DFT results

| formula | symmetry | system | functional | remark | result |
|---|---|---|---|---|---|
| interstitial proton attached to O at the 180° domain wall lying in the (010) plane of the polar o-phase (Pca2₁) of HfO2 | - | tetragonal order parameter of equal sign on both sides, polar layers in registry, charge q = +1, defect at (0.25, 0.75, 0.25) referred to the nonpolar parent cell, O site (CN 3), 53 Å² of wall per defect | r2SCAN+rVV10 | the proton changes its anion as the wall passes | shortest bond distance around H at the energetically preferred domain-wall site 0.97 Å; Bader charge of H at its most stable site at the domain wall 0.57 e; shortest bond distance around H in the more stable domain 0.97 Å; QTAIM (Bader) net charge of H in its favored domain 0.57 e |
| gaseous Ti(C5Me5)(OMe)2⁻ | - | singlet, anion of: dimethoxo(pentamethylcyclopentadienyl)titanium | B2GP-PLYP-D3(BJ)//ωB97X-D3(BJ) | a ground state's spin is unsure; more diffuse functions might bind the anion more; the ion is at best metastable | singlet-to-triplet electronic energy change 0.23 eV |
| GaSb (gallium antimonide) | - | Te-for-Sb substitution, defects of charge +1 at 1 × 10²⁰ cm⁻³, no scattering by free electrons or holes | PBEsol (partly with r2SCAN force constants) + T-matrix and Boltzmann transport | the same calculation in r2SCAN missed its lab check on dopants that give free carriers; the host's gap nearly or wholly closes in this functional | average defect scattering rate of 0.5 THz phonons from mass contrast alone 0.00016 ns⁻¹; average defect scattering rate of 1 THz phonons from mass contrast alone 0.0045 ns⁻¹; average defect scattering rate of 1.5 THz phonons from mass contrast alone 0.084 ns⁻¹; average defect scattering rate of 2 THz phonons from mass contrast alone 0.082 ns⁻¹; average defect scattering rate of 3 THz phonons from mass contrast alone 0.035 ns⁻¹ |
| a-In–Ga–Zn–O with cation ratio In:Ga:Zn = 1:1:4 | - | O atom (bonded to 1 Ga and 2 Zn; 2.87 Å from the defect) at interstitial H (charge -1; as H on metal; nearest metals Ga at 1.5 Å, Ga at 2.3 Å, Zn at 2.5 Å, Zn at 3.0 Å and Ga at 3.1 Å) | LAK on r2SCAN geometries | such values missed their lab check; a learned potential made the glass; usually not the lowest form at this charge | C_Q(¹⁷O) 3.44 MHz |
| NiCl2(10-14) facet | - | reaction Ni(PF3)* + 2 Cl* → Ni vacancy + NiCl2(PF3)(g) at a top Ni atom (originally bonded to 5 Cl), 1.44 nm² supercell | ωB97M-V//r2SCAN+rVV10 | not checked against measurements; another spin state is close in energy | energy change on desorption of the etch product 3.58 eV |
| c-indium oxide | - | S-for-O substitution, spin-polarized, total moment 1 μB at charge state +1 and 0 μB at charge state 0 | HSE06 hybrid DFT | one charge is never the lowest (negative U); the host also self-traps holes; from an extrapolated curve; such barriers missed their lab check, and real ones can be far lower | Eb,p (classical, CC diagram, q = 0 before capture) 0.02 eV |
| InN (indium nitride) | P63mc | mixed-type threading dislocation with Burgers vector a+c, Burgers vector 1/3⟨11-23⟩, line along [0001], glide plane (1-100), core structure: 5/7 ring, dipole array with cores 21 Å apart | r2SCAN meta-GGA | not checked against measurements; the cell has little or no gap, so it may not be converged | dislocation core energy per unit length (core radius rc = b) 1.702 eV/Å; line energy of the dislocation, sum of core energy and elastic strain energy 2.679 eV/Å |
| ZrO2 in space group Pca2₁ (No. 29) | - | (111) thin film, -2% biaxial misfit strain, collective polarization reversal with O²⁻ moving across the cation layers, via space group Pbcm | r2SCAN meta-GGA | the same calculation in r2SCAN+rVV10 missed its lab check; real films switch at far lower fields | Ec,int from the path's maximum slope, forward direction 13.6 MV/cm; intrinsic Ec from the steepest slope of the path (backward) 13.6 MV/cm |
| rutile TiO2 with 3 Ti replaced by Ga and 3 by Ta in a supercell of 8 formula units | - | one quasi-random cell, stress-free, space group Imm2, the ideal rutile cell's axes a ≤ b, single domain at 0 K and fixed strain | GGA-PBEsol | the same calculation in r2SCAN+rVV10 missed its lab check; the cell is polar, so this may be a frozen ferroelectric's response; its symmetry isn't settled; undoped rutile TiO2 comes out much too soft | large-signal permittivity along b over ±1 MV/cm 63.3; b-axis polarization induced by an electric field of 1 MV/cm 5.52 μC/cm2; ESD at 1 MV/cm along b 2.58 J/cm³ |
| Zn0.67Mg0.33O (wurtzite), Be content 16.7% of cation sites | - | 0 GPa, one Zn24Mg16Be8O48 quasirandom supercell, spatially uniform +P to −P switching through P6_3/mmc | HSE06 on r2SCAN+rVV10 geometries | not checked against measurements | ferroelectric switching barrier 111.7 meV per formula unit |
| beta-silicon nitride | - | Y-for-Si substitution, charge -2, spin 1/2, about Cs symmetry, nucleus: Si with 4 N at 1.62 to 1.76 Å, 3.07 Å from the atom with the most spin, mean of 2 alike | PBEsol on HSE06 geometries | this charge is never the stable one; the isotropic part lacks core polarization | Fermi-contact hyperfine coupling a for silicon-29 -60.3 MHz; axial component b of the ²⁹Si hyperfine tensor (A∥ = a + 2b) -2.36 MHz |
| bilayer ZrSe2 stacked AbC AcB with one layer rotated in plane by 180° | - | +4% in-plane biaxial strain, sites labeled bottom to top, uppercase for anions and lowercase for cations | rev-vdW-DF2 | not checked against measurements; sensitive to the choice of valence shells | perpendicular distance between facing atomic planes of neighbouring layers 3.072 Å |
| bare W(110) | - | tetrakis(dimethylamido)hafnium adsorbed on a full inhibitor layer of butanal (bound by butanal → C4H7O* + ½ H2; 4.0 per nm²), less one molecule per cell,, 1.48 nm² cell, gas at 10 Pa | transition-state theory on rev-vdW-DF2//r2SCAN+rVV10 | not checked against measurements; with estimated vibrations | log10 θ_mol,eq (fractional, non-reactive) at 250 °C -7.1 |
| post-reaction complex for the gas-phase silyl transfer MoOF4 + SiH4 → MoO(SiH3)F3 + HF | - | S = 0 | PBE0-D3(BJ)//ωB97X-D3(BJ) | not checked against measurements | H(298 K) − ΣH(free reactants, 298 K) 66.2 kJ mol⁻¹ |
| fluorinated (10-10) facet of wurtzite-phase ZnO carrying 11.9 F per square nanometre | - | ligand transfer F* + NbCl5 → Cl* + NbFCl4, which hands Cl to a top Zn atom (originally bonded to 4 F and 1 O), 1.34 nm² supercell | RPBE//r2SCAN+rVV10 | not checked against measurements; a ligand has nearly transferred in the adsorbed state; the surface is metastable, as it has a lower form | adsorption energy before reaction (negative if bound) 0.10 eV |
| amorphous-phase Na2Si2O5 | - | reaction Si-O + H2O → Si-OH + H-O of one molecule with one Si-O bond, at one 1.57 Å bond picked for a low transition state, with the attacked Si bonded to 4 O, and the leaving O to 1 Si and 3 Na at angles of 92°, 100° and 147° to the bond, at the transition state | r2SCAN+rVV10 | a learned potential made the glass; other bonds change too; the attacked bond doesn't fully break | q_Bader(attacked Si) 3.23 e; net atomic charge of the leaving O from Bader analysis -1.53 e; q_Bader(O of the molecule) -1.37 e; Bader charge of the transferred hydrogen 0.61 e |
| amorphous Ga-Zn-O with Ga:Zn = 1:1 | - | O atom (neighbours Ga at 1.90 Å (which has 3 O), Zn at 1.96 Å (4 O), Zn at 1.97 Å (4 O), Zn at 2.13 Å (3 O); 2.84 Å from the defect) at an O vacancy holding one H (charge 0; as H on metal; the missing O was bonded to 2 Ga and 2 Zn; nearest metals Ga at 1.6 Å, Ga at 1.7 Å, Zn at 2.1 Å, Zn at 2.4 Å and Zn at 2.9 Å) | HSE06 on r2SCAN geometries | not checked against measurements; a learned potential made the glass; this form is never the stable one in HSE06 | ¹⁷O a_iso -111 MHz; ¹⁷O HFC tensor principal value of least magnitude -96.0 MHz; principal ¹⁷O HFCC (middle in magnitude) -97.0 MHz; ¹⁷O hyperfine tensor eigenvalue of greatest magnitude -140 MHz |
| interstitial O in amorphous In-Ga-Zn-O with an In:Ga:Zn atomic ratio of 4:1:1 | - | at a site where it rests at charge 0 as a peroxide ion, with O bonded to In at 2.21 Å, In at 2.24 Å, and O bonded to In at 2.16 Å, In at 2.19 Å, In at 2.36 Å, Fermi level at the conduction band minimum, against ½O2 | HSE06 (relaxed in HSE06) | a learned potential made the glass; not checked against measurements, and a related check on crystals missed; one site in one model; includes a lasting rearrangement of the glass | defect formation energy, q = -1 0.54 eV |
| SiH2Cl2 adsorbed on bare amorphous InGaZnO4 | - | coverage 0.86 per nm², intact | rev-vdW-DF2//r2SCAN+rVV10 | not checked against measurements; one small patch, and a learned potential made the glass; at best metastable, as a reacted form is lower in r2SCAN+rVV10 | ΔE_ads (negative means binding) -0.79 eV |
| gas-phase ion-pair formation e⁻ + AsEt2 → AsEt⁻ + C2H5⁺ + e⁻ | - | - | PBE0-D3(BJ)//ωB97X-D3(BJ) | not checked against measurements | thermochemical threshold at 0 K 9.80 eV |
| LaAlO3 crystallized in a perovskite lattice | - | film orientation: (110), biaxial strain: +2%, SG: C2/c | r2SCAN+rVV10 | not checked against measurements | mean bond distance around La 2.660 Å; d_min of La bonds 2.515 Å; effective CN of La atoms 11.0; maximum deviation of lanthanum from its ideal crystallographic position 0.00 Å; mean bond distance around Al 1.918 Å; d_min of Al bonds 1.904 Å |
| zinc-blende AlP | F-43m | Mg on Al's site, charge -1, no free-carrier scattering, 1e20 defects/cm³ | PBEsol (partly with r2SCAN force constants) + T-matrix and Boltzmann transport | the same calculation in r2SCAN missed its lab check on dopants that give free carriers; the defect's scattering is probably a little low | average phonon-defect relaxation rate 1/τ at 1 THz, force-constant change only 0.067 ns⁻¹; average phonon-defect relaxation rate 1/τ at 1.5 THz, force-constant change only 0.39 ns⁻¹; average phonon-defect relaxation rate 1/τ at 2 THz, force-constant change only 1.9 ns⁻¹; average phonon-defect relaxation rate 1/τ at 3 THz, force-constant change only 76 ns⁻¹; average phonon-defect relaxation rate 1/τ at 4 THz, force-constant change only 63 ns⁻¹; average phonon-defect relaxation rate 1/τ at 6 THz, force-constant change only 36 ns⁻¹ |
| aqueous cleavage of the Ga-O bond of Ga(OH)2(H2O)-OZn(OH)(H2O)2 (a cluster model of an oxide of In, Ga, Zn or Sn, such as IGZO or ITO) by H2O2 (keeping its O-O bond) | - | plus 3 explicit H2O, etchant conc. 1 M, route beginning with attachment of the incoming group to the metal | LC-ωPBE-D3(BJ)/SMD//B3LYP-D4 | this method missed its lab check; the change with temperature is unreliable; the metal has fewer neighbors than in many solids, so may react far more easily than its film; the metal may hold too few waters; ωB97M-V's barriers on metals are below measured ones; forms with a further bridge, which can be much lower, were left out | log10 of the per-bond transition state theory rate in s⁻¹ at 80 °C in 1 M etchant 4.0 |
| TiN(111), with a full layer of O in the places of the next N, and H on one O in three, carrying the product of O-H* + RuCp2 → O-Ru(C5H5)* + CpH | - | H2 adsorbed, surface cell area 0.93 nm² | RPBE//r2SCAN+rVV10 | not checked against measurements | molecular adsorption energy (negative if bound) 0.01 eV |
| gas-phase dissociative ionization e⁻ + HfCp(OH)3 → Hf(OH)3⁺ + Cp + 2 e⁻ | - | - | B2GP-PLYP-D3(BJ)//ωB97X-D3(BJ) | not checked against measurements | thermochemical threshold at 0 K 10.67 eV |
| aqueous conversion of [Cu(H2P2O7)(H2O)5] (octahedral, doublet, ligand bound by 1 phosphoryl O, protonated at phosphoryl O ×2) to [Cu(H2P2O7)(H2O)4] (square pyramidal, doublet, ligand bound by 1 phosphoryl O, protonated at phosphoryl O ×2) | - | balanced by liquid water; ligand, in any protonation state: pyrophosphate | PBE0-D3(BJ)/SMD//B3LYP-D4 with no outer waters | not checked against measurements | ΔG° at 25 °C -2.8 kJ mol⁻¹ |
| Ga2O3 with an amorphous structure | - | Ga atom (bonded to 5 O; 3.42 Å from the defect) at an O vacancy holding one H (charge +1; as H on metal; the missing O was bonded to 3 Ga; nearest metals Ga at 1.7 Å, Ga at 1.9 Å, Ga at 2.1 Å, Ga at 3.3 Å and Ga at 3.4 Å) | HSE06 on r2SCAN geometries | such values missed their lab check; a learned potential made the glass | C_Q(⁷¹Ga) -13.4 MHz |
| bare Al(110) following oxygen adsorption, 26.7 × 10¹⁴ cm⁻² O added | - | 0.90 nm² supercell | r2SCAN+rVV10 | a rebuilt layer, which a real surface needn't reach; from a provisional projection | mean oxygen–aluminum ICOHP for added oxygen that is 3-fold coordinated by aluminum and sits over 0.6 Å below at least one of those atoms -5.54 eV; ICOBI_avg(O–Al) for introduced O bound to 3 Al (the highest of them more than 0.6 Å above that O) 0.51 |
| N dangling bond (backed by two Al and one Ga) with added H near the interface of SiO2 on the polar faces of Al0.25Ga0.75N | - | N-face Al0.25Ga0.75N(000-1)/SiO2, interface no. 2, 1.0 Å on the Al0.25Ga0.75N side | HISS | one site in one model; a lower structure may be missing; not checked against measurements | binding energy of H relative to a free H atom (positive if bound), charge state 0 before and after binding 4.87 eV; H binding energy Eb (free-atom reference, EF at the Al0.25Ga0.75N VBM, positive = bound) 4.87 eV; binding energy relative to an isolated H atom with the Fermi level at midgap of Al0.25Ga0.75N (positive = bound) 4.79 eV; binding energy with respect to free atomic hydrogen for a Fermi level at the Al0.25Ga0.75N conduction-band edge (positive means favourable) 2.49 eV |
| gaseous MoOCl3⁻ | - | triplet, anion of: trichlorooxomolybdenum | ωB97X-D3(BJ) | - | net atomic charge of molybdenum in the Hirshfeld scheme 0.53 e; net atomic charge of oxygen in the Hirshfeld scheme -0.41 e; Hirshfeld (stockholder) charge of each Cl atom -0.38 e; Hirshfeld ρs(Mo) 1.65; Hirshfeld ρs(O) 0.01; spin population (Hirshfeld) of each chlorine atom 0.12 |
| gaseous bis(ethylcyclopentadienyl)magnesium (Mg(EtCp)2) | - | Mg atom (bonded to 10 C), gas phase, single molecule | HSE06 ΔSCF on r2SCAN+rVV10 geometries | its lab check passed, but lacked some of these elements; its calibration, in a metal, may not carry over | Mg 2p3/2 BE (vs. E_vac, one-point calibration to experiment) 56.36 eV |
| aqueous cleavage of the Si-F bond of Si(SiH3)3-F (a cluster model of silicon after a halogen's etch) by water (helped by F⁻) | - | associative pathway, 3 additional explicit waters, etchant concentration 1 mol/L | ωB97M-V/SMD//B3LYP-D4 | this method missed its lab check | ΔG‡(25 °C, largest rise from reactants or any earlier minimum, incl. off-path) 55.5 kJ mol⁻¹; log10 of the per-bond transition state theory rate in s⁻¹ at 25 °C in 1 M etchant 3.1; log10 k_Eyring (second order, per bond, k in L mol⁻¹ s⁻¹, dilute limit, 25 °C) 3.5 |